Simulation summary

Formula & System & Theory & Remark & Result \\
\hline
low-density amorphous InGaZnO$_{4}$ (5.24 g/cm³) & In atom (neighbours O at 2.06, 2.07, 2.09 and 2.30 Å; H at 1.80 Å; nearest metal Zn at 2.98 Å; 1.8 Å from the defect) at an O vacancy holding one H (charge +1; as H on metal; the missing O was bonded to 2 In and 2 Zn; nearest metals In at 2.0 Å, Zn at 2.2 Å, In at 2.2 Å, Zn at 2.3 Å and Ga at 3.4 Å) & HSE06 ΔSCF on r2SCAN geometries & not checked against measurements; a learned potential made the glass; without the cell's charged background, about 0.2 eV higher per unit of positive charge & In 3d core-level shift (CLS) from the mean In binding energy in the pristine film -0.07 eV \\
amorphous InGaZnO$_{4}$ capped with amorphous HfO$_{2}$ & In atom (bonded to 5 O at 2.09 to 2.21 Å; 2.5 Å from the defect's centre; 3.7 Å into the amorphous InGaZnO4 from the interface) at interstitial H (charge +1; 5.8 Å into the amorphous InGaZnO4 from the interface) in a stack & r2SCAN ΔSCF on HSE06 geometries & atoms' shifts narrowly missed their lab check; one small model of the interface; includes a wider rearrangement of the stack & In 3d CLS vs. mean BE inside defect-free a-InGaZnO$_{4}$ 0.40 eV \\
amorphous In$_{2}$O$_{3}$ & In atom (neighbours O at 2.05, 2.14, 2.15, 2.35 and 2.55 Å; H at 1.84 Å; nearest metal In at 3.18 Å; 1.84 Å from the defect) at interstitial H (charge -1; as H on metal; nearest metals In at 1.8 Å, In at 2.0 Å, In at 2.8 Å, In at 3.2 Å and In at 3.3 Å) & HSE06 ΔSCF on r2SCAN geometries & not checked against measurements; a learned potential made the glass; usually not the lowest form at this charge; without the cell's charged background, about 0.2 eV higher per unit of positive charge & In 3d core-level shift (CLS) from the mean In binding energy in the pristine film -0.03 eV \\
amorphous phase of In-Ga-Zn-O with 1:1:2 cation stoichiometry & In atom (with a share of the trapped electrons; neighbours O at 2.13, 2.18, 2.22 and 2.25 Å; nearest metal Ga at 2.86 Å; 1.76 Å from the defect) at an O vacancy (charge 0; the missing O was bonded to 1 In, 1 Ga and 1 Zn; nearest metals Ga at 1.4 Å, In at 1.8 Å, Zn at 2.4 Å, Zn at 3.2 Å and Zn at 3.3 Å) & LAK ΔSCF on r2SCAN geometries & not checked against measurements; a learned potential made the glass & In 3d core-level shift (CLS) from the mean In binding energy in the pristine film -0.10 eV \\
amorphous phase of In-Ga-Zn-O with 3:1:2 cation stoichiometry & metal with a share of the trapped electrons at an O vacancy (charge 0) & LAK ΔSCF on r2SCAN geometries & not checked against measurements; a learned potential made the glass; some sites may ionize in a larger cell; some sites include a lasting rearrangement of the glass & mean In 3d core-level binding-energy shift over the 7 sites bonded to 5 O (relative to the In mean in the defect-free film) -0.38 eV \\
amorphous phase of In-Ga-Zn-O with 1:3:2 cation stoichiometry & In atom (with a share of the trapped electrons; neighbours O at 2.28, 2.31, 2.48 and 2.55 Å; nearest metal Zn at 3.18 Å; 3.47 Å from the defect) at interstitial H (charge -1; as a hydroxyl; nearest metals Zn at 2.2 Å, Ga at 2.5 Å, Ga at 2.7 Å, In at 2.8 Å and Ga at 3.0 Å) & LAK ΔSCF on r2SCAN geometries & not checked against measurements; a learned potential made the glass; it may ionize in a larger cell; metals trap two of the electrons, and in HSE06 such forms are almost never as stable as charge +1; includes a lasting rearrangement of the glass; without the cell's charged background, about 0.2 eV higher per unit of positive charge & In 3d core-level shift (CLS) from the mean In binding energy in the pristine film -0.81 eV \\
amorphous phase of In-Ga-Zn-O with 5:1:3 cation stoichiometry & In atom (neighbours O at 2.11, 2.13, 2.15, 2.29, 2.31 and 2.36 Å; nearest metal Ga at 3.02 Å; 2.77 Å from the defect) at interstitial H (charge +1; as a hydroxyl; nearest metals Zn at 2.4 Å, In at 2.7 Å, Ga at 2.8 Å, In at 2.8 Å and Zn at 3.0 Å) & LAK ΔSCF on r2SCAN geometries & not checked against measurements; a learned potential made the glass; without the cell's charged background, about 0.2 eV higher per unit of positive charge & In 3d core-level shift (CLS) from the mean In binding energy in the pristine film 0.11 eV \\
amorphous In-Zn oxide (In:Zn = 2:1) & In atom (with a share of the trapped electrons; neighbours O at 2.20, 2.21, 2.26 and 2.32 Å; nearest metal In at 3.08 Å; 5.86 Å from the defect) at interstitial H (charge -1; as a hydroxyl; nearest metals Zn at 2.6 Å, In at 2.7 Å, In at 2.8 Å, Zn at 2.9 Å and In at 3.1 Å) & LAK ΔSCF on r2SCAN geometries & not checked against measurements; a learned potential made the glass; it may ionize in a larger cell; metals trap two of the electrons, and in HSE06 such forms are almost never as stable as charge +1; without the cell's charged background, about 0.2 eV higher per unit of positive charge & In 3d core-level shift (CLS) from the mean In binding energy in the pristine film -0.25 eV \\
amorphous InZnO_x (In/Zn = 1/5) & In atom (neighbours O at 2.08, 2.09, 2.17, 2.18 and 2.25 Å; nearest metal Zn at 2.92 Å), non-defective cell, melt-quench realization 1 & r2SCAN ΔSCF & not checked against measurements; a learned potential made the glass & In 3d core-level shift (CLS) from the mean In binding energy in the pristine film -0.14 eV \\
amorphous phase of In-Ga-Zn-O with 5:1:6 cation stoichiometry & In atom (neighbours O at 2.01, 2.04, 2.12 and 2.31 Å; nearest metal Zn at 3.07 Å; 2.22 Å from the defect) at an O vacancy (charge +2; the missing O was bonded to 2 In and 1 Ga; nearest metals In at 2.2 Å, Ga at 2.5 Å, Zn at 3.2 Å, Zn at 3.3 Å and In at 3.3 Å) & r2SCAN ΔSCF & not checked against measurements; a learned potential made the glass; includes a lasting rearrangement of the glass; without the cell's charged background, about 0.2 eV higher per unit of positive charge & In 3d core-level shift (CLS) from the mean In binding energy in the pristine film 0.52 eV \\
amorphous In-Ga-Zn oxide (In:Ga:Zn = 10:1:1) & In atom (with a share of the trapped electrons; neighbours O at 2.15, 2.23 and 2.29 Å; nearest metal Zn at 2.72 Å; 3.75 Å from the defect) at interstitial H (charge -1; as a hydroxyl; nearest metals Zn at 2.5 Å, In at 2.6 Å, In at 2.7 Å, In at 3.4 Å and In at 3.6 Å) & HSE06 ΔSCF on r2SCAN geometries & not checked against measurements; a learned potential made the glass; it may ionize in a larger cell; metals trap two of the electrons, and in HSE06 such forms are almost never as stable as charge +1; includes a lasting rearrangement of the glass; without the cell's charged background, about 0.2 eV higher per unit of positive charge & In 3d core-level shift (CLS) from the mean In binding energy in the pristine film -0.58 eV \\
HfO$_{2}$/In-terminated InAs(001) & In atom (bonded to 3 O at 2.18 to 2.21 Å and 2 As at 2.69 to 2.76 Å; 0.3 Å into the InAs from the interface) in a stack & PBEsol ΔSCF on HSE06 geometries & atoms' shifts narrowly missed their lab check; one small model of the interface & core-level shift (CLS) of In 3d from its mean binding energy at interior sites of the InAs -0.03 eV; initial-state In 3d binding-energy shift with respect to the average line position in the InAs interior -0.38 eV; final-state screening component of the In 3d XPS shift from the mean line in the bulk-like region of the InAs 0.35 eV \\
amorphous InGaO_x (In/Ga = 3/1) & In atom (neighbours O at 2.03, 2.11, 2.15 and 2.27 Å; H at 1.83 Å; nearest metal Ga at 3.04 Å; 1.83 Å from the defect) at interstitial H (charge -1; as H on metal; nearest metals In at 1.8 Å, In at 2.0 Å, Ga at 2.4 Å, In at 2.9 Å and In at 3.5 Å) & HSE06 ΔSCF on r2SCAN geometries & not checked against measurements; a learned potential made the glass; usually not the lowest form at this charge; includes a lasting rearrangement of the glass; without the cell's charged background, about 0.2 eV higher per unit of positive charge & In 3d core-level shift (CLS) from the mean In binding energy in the pristine film 0.12 eV \\
amorphous InGaO_x (In/Ga = 1/1) & In atom (with a share of the trapped electrons; neighbours O at 2.08, 2.14 and 2.16 Å; nearest metal In at 2.73 Å; 2.53 Å from the defect) at interstitial H (charge -1; as a hydroxyl; nearest metals Ga at 2.3 Å, In at 2.5 Å, In at 2.8 Å, In at 3.1 Å and In at 3.4 Å) & LAK ΔSCF on r2SCAN geometries & not checked against measurements; a learned potential made the glass; metals trap two of the electrons, and in HSE06 such forms are almost never as stable as charge +1; includes a lasting rearrangement of the glass; without the cell's charged background, about 0.2 eV higher per unit of positive charge & In 3d core-level shift (CLS) from the mean In binding energy in the pristine film -0.83 eV \\
amorphous InZnO_x (In/Zn = 1/2) & metal with a share of the trapped electrons at an O vacancy (charge 0) & r2SCAN ΔSCF & not checked against measurements; a learned potential made the glass; some sites may ionize in a larger cell; some sites aren't minima in HSE06; some sites include a lasting rearrangement of the glass & mean shift in In 3d core-electron binding energy (ΔCEBE) across 10 sites where the atom is indium, measured from that element's average in the defect-free film -0.24 eV; lowest In 3d binding energy shift among 10 In sites with respect to the In average in the defect-free film -0.64 eV; In 3d core-level binding energy shift relative to the In average in the defect-free film (maximum over 10 sites where the atom is In) 0.26 eV; dispersion (1 s.d.) of indium 3d core-level shifts among the 10 such sites occupied by indium 0.34 eV; mean In 3d core-level binding-energy shift over the 4 sites bonded to 3 O (relative to the In mean in the defect-free film) -0.06 eV; mean In 3d core-level binding-energy shift over the 3 sites bonded to 4 O (relative to the In mean in the defect-free film) -0.22 eV \\
amorphous phase of In-Ga-Zn-O with 1:2:1 cation stoichiometry & In atom (neighbours O at 2.14, 2.27, 2.28, 2.33 and 2.33 Å; H at 1.79 and 2.40 Å; nearest metal Ga at 3.05 Å; 1.79 Å from the defect) at an O vacancy holding two H (charge 0; as two H on metals; the missing O was bonded to 1 In, 2 Ga and 1 Zn; nearest metals Zn at 1.9 Å, Ga at 2.0 Å, In at 2.2 Å, Ga at 3.0 Å and Ga at 3.2 Å) & LAK ΔSCF on r2SCAN geometries & not checked against measurements; a learned potential made the glass; includes a lasting rearrangement of the glass & In 3d core-level shift (CLS) from the mean In binding energy in the pristine film -0.12 eV \\
amorphous phase of In-Ga-Zn-O with 2:2:1 cation stoichiometry & In atom (neighbours O at 2.15, 2.18, 2.18, 2.18 and 2.31 Å; H at 1.89 Å; nearest metal Ga at 3.02 Å; 1.89 Å from the defect) at interstitial H (charge -1; as H on metal; nearest metals In at 1.9 Å, In at 1.9 Å, Zn at 3.0 Å, Ga at 3.3 Å and In at 3.4 Å) & LAK ΔSCF on r2SCAN geometries & not checked against measurements; a learned potential made the glass; usually not the lowest form at this charge; without the cell's charged background, about 0.2 eV higher per unit of positive charge & In 3d core-level shift (CLS) from the mean In binding energy in the pristine film -0.07 eV \\
amorphous phase of In-Ga-Zn-O with 3:2:1 cation stoichiometry & In atom (neighbours O at 2.16, 2.21, 2.23, 2.24 and 2.37 Å; H at 1.87 Å; nearest metal Ga at 3.12 Å; 1.87 Å from the defect) at interstitial H (charge -1; as H on metal; nearest metals In at 1.9 Å, In at 2.0 Å, Ga at 2.8 Å, Ga at 3.0 Å and In at 3.5 Å) & LAK ΔSCF on r2SCAN geometries & not checked against measurements; a learned potential made the glass; the structure isn't a minimum in HSE06; usually not the lowest form at this charge; without the cell's charged background, about 0.2 eV higher per unit of positive charge & In 3d core-level shift (CLS) from the mean In binding energy in the pristine film 0.07 eV \\
amorphous phase of In-Ga-Zn-O with 4:2:3 cation stoichiometry & In atom (with a share of the trapped electrons; neighbours O at 2.10, 2.15, 2.17 and 2.29 Å; nearest metal Zn at 3.18 Å; 3.62 Å from the defect) at interstitial H (charge -1; as a hydroxyl; nearest metals Zn at 2.3 Å, Zn at 2.5 Å, Zn at 2.7 Å, In at 2.7 Å and In at 2.8 Å) & LAK ΔSCF on r2SCAN geometries & not checked against measurements; a learned potential made the glass; it may ionize in a larger cell; metals trap two of the electrons, and in HSE06 such forms are almost never as stable as charge +1; without the cell's charged background, about 0.2 eV higher per unit of positive charge & In 3d core-level shift (CLS) from the mean In binding energy in the pristine film -1.02 eV \\
amorphous In-Ga-Zn oxide (In:Ga:Zn = 2:1:3) & In atom (neighbours O at 2.11, 2.23, 2.24, 2.25 and 2.62 Å; H at 1.73 Å; nearest metal Ga at 3.12 Å; 1.73 Å from the defect) at interstitial H (charge -1; as H on metal; nearest metals In at 1.7 Å, Ga at 2.6 Å, Zn at 2.7 Å, Ga at 2.8 Å and Zn at 3.1 Å) & LAK ΔSCF on r2SCAN geometries & not checked against measurements; a learned potential made the glass; usually not the lowest form at this charge; includes a lasting rearrangement of the glass; without the cell's charged background, about 0.2 eV higher per unit of positive charge & In 3d core-level shift (CLS) from the mean In binding energy in the pristine film -0.07 eV \\
amorphous phase of In-Ga-Zn-O with 2:1:1 cation stoichiometry & In atom (with a share of the trapped electrons; neighbours O at 2.12, 2.20, 2.27, 2.31 and 2.48 Å; nearest metal In at 2.91 Å; 4.33 Å from the defect) at interstitial H (charge -1; as a hydroxyl; nearest metals Zn at 2.1 Å, Zn at 2.3 Å, Ga at 2.3 Å, In at 2.7 Å and In at 3.0 Å) & HSE06 ΔSCF on r2SCAN geometries & not checked against measurements; a learned potential made the glass; it may ionize in a larger cell; metals trap two of the electrons, and in HSE06 such forms are almost never as stable as charge +1; without the cell's charged background, about 0.2 eV higher per unit of positive charge & In 3d core-level shift (CLS) from the mean In binding energy in the pristine film -1.13 eV \\
amorphous phase of In-Ga-Zn-O with 1:1:4 cation stoichiometry & In atom (neighbours O at 2.07, 2.10, 2.15, 2.21 and 2.21 Å; nearest metal Zn at 3.04 Å), non-defective cell, melt-quench realization 2 & HSE06 ΔSCF on r2SCAN geometries & not checked against measurements; a learned potential made the glass & In 3d core-level shift (CLS) from the mean In binding energy in the pristine film 0.12 eV \\
amorphous In-Ga oxide (In:Ga = 2:1) & In atom (neighbours O at 2.10, 2.21, 2.22, 2.22 and 2.33 Å; H at 1.88 Å; nearest metal Ga at 3.04 Å; 1.88 Å from the defect) at an O vacancy holding two H (charge 0; as two H on metals; the missing O was bonded to 3 In and 1 Ga; nearest metals Ga at 1.9 Å, In at 2.2 Å, In at 2.3 Å, In at 2.5 Å and In at 3.4 Å) & r2SCAN ΔSCF & not checked against measurements; a learned potential made the glass & In 3d core-level shift (CLS) from the mean In binding energy in the pristine film 0.40 eV \\
amorphous In-Ga-Zn oxide (In:Ga:Zn = 1:4:1) & random atom, defect-free & r2SCAN ΔSCF & not checked against measurements; a learned potential made the glass & In 3d chemical shift with respect to the average In 3d binding energy in the defect-free film, highest of 4 sites 0.12 eV; In 3d binding energy shift scatter (1σ, 4 sites) 0.26 eV; avg. ΔBE(O 1s) (16 sites, vs. mean O BE of the defect-free film) 0.19 eV; O 1s core-level shift (CLS) from the mean O 1s BE of the defect-free film, minimum across 16 sites -0.40 eV; O 1s chemical shift with respect to the average O 1s binding energy in the defect-free film, highest of 16 sites 1.09 eV; O 1s binding energy shift scatter (1σ, 16 sites) 0.43 eV \\